Computed values

Compound & Space group & System & Theory & Remark & Result & measured \\
\hline
Ag2CoAl3 & P4/mmm & - & PET-OMat-S (machine-learned potential) & - & formation energy -0.22 eV per atom & - \\
Mg2Sn2P3As & C2 & (001) biaxial strain, ε = +1.5% & r2SCAN & - & lowest optical phonon at the zone centre (negative if imaginary) 84.06 cm⁻¹ & - \\
Lu2Mn3NiSn4 & C222 & in the Lu2Mn3NiGe4 lattice & r2SCAN & doubtful: a control may not isolate what it is meant to, or may not be quite as described & density of states within about 0.2 eV of the Fermi level 0.561 states/eV per atom; spin polarisation near the Fermi level -17.79 %; largest spin moment on one atom 3.095 μB & - \\
B2 MnPd & Pm-3m & +1.2% biaxial strain in the (001) plane & HSE06 & not the ground state & lowest optical phonon at the zone centre (negative if imaginary) 192.6 cm⁻¹ & - \\
Ti3SeS5 & P31m & - & HSE06+D3(BJ) & - & formation energy -1.54 eV per atom & - \\
TeO2 & Fdd2 & - & PBEsol & - & lattice constant b 10.55 Å; lattice constant c 4.575 Å; density 5.679 g/cm³; mean distance to the nearest neighbour 1.907 Å & TeO2 (paratellurite, P41212): density = 5.99 g/cm³ (298 K) \\
Ti6Ga2C & P4/mmm & uniaxial [001] strain of -1% & r2SCAN & without LO-TO splitting & highest zone-center phonon frequency 696 cm⁻¹ & - \\
CaPdBr5 & C2/c & - & r2SCAN+SOC & - & formation energy -1.29 eV per atom & - \\